Simulation summary

WC predicts that Ag2ZnSnTe4 (I-4) (+2.25% biaxial strain in the (001) plane) has a calculated band-gap energy of 0.0 eV.
HSE06 predicts that trigonal Ba$_{3}$S$_{2}$Te (P$\bar{3}$m1) (at the lattice parameters of Pb$_{3}$S$_{2}$Te) has a calculated band-gap energy of 1.6 eV.